Calculated properties

## O vacancy with added 2 H near the interface of orthorhombic Hf0.5Zr0.5O2(100) on amorphous SiO2, in o-Hf0.5Zr0.5O2, 0.3 Å away from interface 1
HSE06 hybrid DFT results
remark: one site in one model; the passivant doesn't stay bonded at the defect; not checked against measurements
binding energy (positive if bound) relative to 2 separate atoms of interstitial H 2.8 Å into the amorphous SiO2 (Fermi level at the VBM of orthorhombic Hf0.5Zr0.5O2): 0.01 eV
binding energy (positive if bound) relative to 2 separate atoms of interstitial H 2.8 Å into the amorphous SiO2 (Fermi level at mid-gap of orthorhombic Hf0.5Zr0.5O2): 0.01 eV